Computed values

Calculations on dissolved K in RuTi (space group Pm-3m) (rich limits set by the pure elements or spontaneous vacancies, ignoring other compounds) with RPBE on r²SCAN geometries (remark: the same calculation in r2SCAN missed its lab check) yield an equilibrium E<sub>a</sub> for Ru-vacancy-assisted diffusion from the ground-state site, Ru-rich of 8.16 eV and an equilibrium E<sub>a</sub> for Ru-vacancy-assisted diffusion from the ground-state site, Ti-rich of 4.34 eV.